Simulation summary

Crystal & Space group & Theory & Calculated E_g [eV] \\
\hline
BiSbSe₃ & Pmn2₁, No. 31 & DD-r2SCANH & 1.2 \\